Computed values

amorphous SiO<sub>2</sub> surface with an OH density of 4.1 nm⁻², reaction [C2H2N3]* + Ru(EtCp)2 → EtCp* + [C2H2N3]Ru(EtCp) (Ru(EtCp)2 = bis(ethylcyclopentadienyl)ruthenium) at a full inhibitor layer of 1,2,4-triazole (bound by triazole + OH* → C2H2N3* + H2O; 3.4 per nm²), less one molecule per cell,, 1.45 nm² supercell; r²SCAN+rVV10 (remark: not checked against measurements; a higher saddle may lie on the way; from a constrained structure, not a true saddle; one patch of a glass that a learned potential made; the slab has a lower form); transition-state energy (relative to the separated reactants): 2.70 eV; activation barrier (from the adsorbed state): 3.60 eV
extra cobalt atom in fluorosilicate glass (SiOF) with F content of 7%, charge: +1, configurational average over supercells; PBEsol on r²SCAN geometries (remark: not checked against measurements; the glass is a bond-switching model); barrier to migrate 10 Å from its lowest site: 0.61 eV
an adlayer of CHC on Hf/N-terminated HfN(100), 1.03 nm² cell; RPBE//rev-vdW-DF2 (remark: not checked against measurements; the surface itself rearranges; the program warned about an electronic state); mean formation energy per adsorbate (8.8 per nm², against CH4(g) and H2(g)): 4.09 eV; mean formation energy per adsorbate (9.7 per nm², against CH4(g) and H2(g)): 4.27 eV; mean formation energy per adsorbate (10.7 per nm², against CH4(g) and H2(g)): 4.43 eV
pentamolybdenum trisilicide in I4/mcm, Mo on Si's site paired with one Si vacancy; DFT (PBEsol) (remark: the same calculation in r2SCAN missed its lab check on diffusion in compounds); effective formation energy (stoichiometric crystal at 300 °C): 2.95 eV
electron-impact ion-pair formation from gas-phase SbClBr<sub>2</sub> giving SbBr<sub>2</sub>⁺ and Cl⁻; r²SCAN-D4//ωB97X-D3(BJ) (remark: not checked against measurements); thermochemical threshold energy at 0 K: 7.84 eV
dissociation step Mo(NH<sub>3</sub>)(CO)<sub>4</sub>(ad) → Mo(NH<sub>3</sub>)(CO)<sub>3</sub>(ad) + CO(ad) on β-Mo<sub>2</sub>N(001) with mixed Mo/N termination; harmonic transition-state theory on RPBE//rev-vdW-DF2 (remark: only an estimate, as no saddle converged); log10 of the forward rate constant in s⁻¹ (200 °C): 8.8; log10 of the forward rate constant in s⁻¹ (300 °C): 9.3; log10 of the forward rate constant in s⁻¹ (400 °C): 9.7; log10 of the backward rate constant in s⁻¹ (300 °C, per site at unit coverages): 11.1
H–Si(100)(2×1) with one Si–H bond per dimer atom, Si atom (in Cl2HSi; bonded to H and 2 Cl, and to Si of the surface) of the adsorbed product of the step Si-H* + SiHCl3 → Si-SiHCl2* + HCl, adsorbate coverage of 0.85 per nm²; r²SCAN ΔSCF on r²SCAN+rVV10 geometries (remark: not checked against measurements; the product may have lower forms); core-level Si 2p3/2 binding-energy shift (relative to Si bonded to H and 3 Cl in gaseous SiHCl3): -3.14 eV; initial-state part of the Si 2p3/2 shift (relative to Si bonded to H and 3 Cl in gaseous SiHCl3): -1.03 eV; final-state (screening) part of the Si 2p3/2 shift (relative to Si bonded to H and 3 Cl in gaseous SiHCl3): -2.11 eV
oxygen vacancy in Ru(0001)/amorphous HfO<sub>2</sub>/Ru(0001) capacitor stack, in a-HfO<sub>2</sub>, 3.3 Å from the outermost atomic plane of the electrode at interface 2, coordinated by 3 Hf, 10.5×10¹³ cm⁻²; HSE06 hybrid DFT (remark: one site in one model; run without spin; not checked against measurements); formation energy at the electrode's Fermi level (against O2 molecules): 4.17 eV; scavenging energy to move this site's O into the electrode (negative if favourable) (between the electrode's inner atoms): 5.25 eV; energy to move this site's O to the nearer interface (negative if favourable): 1.13 eV
amorphous multicomponent oxide with In, Ga and Zn cations in a mole ratio of 2:2:1, Ga atom (bonded to 6 O at 1.88 to 2.16 Å), defect-free, melt-quenched sample 5; r2SCAN meta-GGA (remark: such values missed their lab check; a learned potential made the glass); quadrupole coupling C_Q of ⁷¹Ga: -24.7 MHz; field-gradient asymmetry η: 0.78
the reaction SiFCH3* → CH3* + SiF* on Co/Si-terminated CoSi(100); rev-vdW-DF2 (remark: not checked against measurements); reaction energy (each species adsorbed separately): 0.37 eV
reaction Ir(CH3CH(CH2)CH3)(CO)3* → Ir(CH3C(CH2)CH3)(CO)3* + H* on Al/Ir-terminated IrAl(110); rev-vdW-DF2 (remark: further bonds break past the saddle); C-H distance in the transition state (breaking bond): 1.55 Å; magnitude of the transition state's imaginary frequency (rigid slab): 621 cm-1; net Bader charge on the adsorbate in the transition state: -1.10 e; zero-point correction to the forward barrier: -0.16 eV
a free-standing (111) film of 5 cation layers cut from polar orthorhombic (Pca21) ZrO2, polar axis c, with 1 × (NH2⁻ added on the positive face and H⁺ added on the negative face) per 46 Å² cell; r²SCAN+rVV10 (remark: not checked against measurements); mean bond length of NH2 bound to 2 cations (at the polarization's positive face): 2.33 Å; mean Bader charge of NH2 bound to 2 cations (at the polarization's positive face): -0.61 e; mean bond length of O bound to 2 cations (at the polarization's positive face): 2.02 Å; mean Bader charge of O bound to 2 cations (at the polarization's positive face): -1.28 e; mean bond length of O bound to 3 cations (at the polarization's positive face): 2.19 Å; mean Bader charge of O bound to 3 cations (at the polarization's positive face): -1.33 e
Ti<sub>3</sub>AlC(001)/m-HfO<sub>2</sub>(001)/Ti<sub>3</sub>AlC(001) MIM structure, Ti atom (bonded to 1 H at 2.03 Å, 2 C at 2.10 to 2.11 Å and 2 Al at 2.80 to 2.96 Å; bonded to the added H; 4.1 Å into the electrode from the electrode's outer plane) at interstitial H (4.1 Å into the electrode from the electrode's outer plane) in a stack; LAK ΔSCF on r²SCAN geometries (remark: atoms' shifts narrowly missed their lab check; one small model of the interface; the stack's own moments are left out); core-level Ti 2p binding-energy shift (relative to the same atom without the defect): -0.04 eV
amorphous In-Zn mixed oxide with a molar In-to-Zn ratio of 1:3, O atom (bonded to 2 In and 2 Zn; 3.05 Å from the defect) (the higher in coupling of 2 such) at an O vacancy holding one H (charge +1; as H on metal; the missing O was bonded to 1 In and 3 Zn; nearest metals Zn at 2.0 Å, Zn at 2.0 Å, In at 2.4 Å, Zn at 2.4 Å and Zn at 3.2 Å); r2SCAN meta-GGA (remark: such values missed their lab check; a learned potential made the glass); quadrupole coupling C_Q of ¹⁷O: 1.60 MHz; field-gradient asymmetry η: 0.75
B in place of one Cu atom 2.1 Å below the Cu(111) surface; rev-vdW-DF2 (remark: this method missed its lab check on pure metals); substitution energy (B taken from gaseous BH3 minus 3/2 H2, Cu returned to solid Cu): 0.70 eV; segregation energy (from the like site 4.1 Å deep, negative if this site is favored): -0.03 eV
layer of adsorbed CH<sub>3</sub>C on aluminum-terminated Al<sub>3</sub>Ta (110), surface cell area 1.4 nm²; r²SCAN+rVV10//rev-vdW-DF2 (remark: not checked against measurements; the surface itself rearranges; at best metastable in rev-vdW-DF2; may be too high, as it was run without spin); mean formation energy per adsorbate (10.0 per nm², against CH4(g) and H2(g)): 2.93 eV
an isolated pair of neutral Ca and Pt atoms, lowest electronic state found, relative to the separate atoms; scalar-relativistic LDA (remark: not checked against measurements; lacks spin-orbit coupling, which matters here); interaction energy (1.6 Å apart): 2.752 eV; interaction energy (1.8 Å apart): -2.766 eV; interaction energy (2 Å apart): -4.778 eV
cleavage of the Ga–O bond by H<sub>2</sub>O<sub>2</sub> (O–O bond retained) in water for the Ga(OH)F(H<sub>2</sub>O)-OGa(OH)<sub>2</sub>(H<sub>2</sub>O) cluster model of Ga<sub>2</sub>O<sub>3</sub>, 3 extra explicit H2O, [etchant] = 1 M, incoming ligand coordinates to the metal first; LC-ωPBE-D3(BJ)/SMD//B3LYP-D4 (remark: this method missed its lab check; includes the metal's uptake of water; the metal may hold too few waters; forms with a further bridge, which can be much lower, were left out); Gibbs energy of the reactant complex relative to the separated reactants (25 °C): 2.7 kJ/mol; Gibbs energy of the first transition state relative to the separated reactants (Ga-O forms, 25 °C): 15.3 kJ/mol; Gibbs energy of the intermediate relative to the separated reactants (with the bond whole and a new group other than water on the metal, 25 °C): 10.0 kJ/mol; Gibbs energy of the second transition state relative to the separated reactants (Ga-O breaks, 25 °C): 48.0 kJ/mol; Gibbs energy of the product complex relative to the separated reactants (25 °C): 16.9 kJ/mol
carborundum in P6<sub>3</sub>mc, 4H, strained along the (11-20) normal, no Poisson relaxation; HSE06 on r²SCAN geometries (remark: not checked against measurements); ideal strength in uniaxial strain (estimated at r2SCAN's peak strain): 62.1 GPa
aqueous [Pt(C3H4N2)(H2O)3]²⁺, square planar, singlet, ligand bound by 1 ring N, protonated at ring N; ligand, in any protonation state: imidazole; B3LYP-D4/C-PCM with no outer waters; O-H bond length of the most positive H: 0.976 Å; zero-point energy: 398.6 kJ/mol; coordination number of Pt: 4
CCHCHCHCCH2CH2CO adsorbed on Rh(211); optB88-vdW//rev-vdW-DF2 (remark: the same calculation in rev-vdW-DF2 missed its lab check); formation energy (against CH4(g), H2O(g) and H2(g)): 6.90 eV
bare W(110), reaction HfCp2Me2 → C12H15Hf* + H* (by C-H scission; HfCp2Me2 = bis(cyclopentadienyl)dimethylhafnium), 1.13 nm² cell; rev-vdW-DF2//r²SCAN+rVV10 (remark: not checked against measurements; other bonds change too); reaction energy (from the separated reactants to the adsorbed products, with the surface annealed): -4.22 eV
clean TiO<sub>2</sub> anatase (101), ordered monolayer of the carboxylic acid C13H26O2 (R-COOH → RCOO* + H*, R = dodecyl, H* on a surface anion), areal density 2.58 nm⁻², 1-molecule supercell; rev-vdW-DF2 (remark: this kind of calculation missed its lab check); monolayer thickness (from the uncoated surface's top atom to the molecules', not counting H): 8.8 Å
bare TiN(100) surface, reaction [C4H9S]* + Mo(C6H6)2 → [C4H9S]Mo(C6H6)* + C6H6 at a full inhibitor layer of butanethiol (bound by BuSH → C4H9S* + ½ H2; 5.6 per nm²), 10 Pa gas pressure, 1.78 nm² cell; transition-state theory on rev-vdW-DF2//r²SCAN+rVV10 (remark: not checked against measurements; a structure isn't fully relaxed; from a constrained structure, not a true saddle; its electronic state is in doubt; the final products' energy is unknown; the reference layer relaxed to a lower form; with estimated vibrations); log10 of the net rate per site in s⁻¹, ignoring competing reactions (150 °C): -67.7; log10 of the net rate per site in s⁻¹, ignoring competing reactions (250 °C): -54.7; log10 of the net rate per site in s⁻¹, ignoring competing reactions (350 °C): -45.9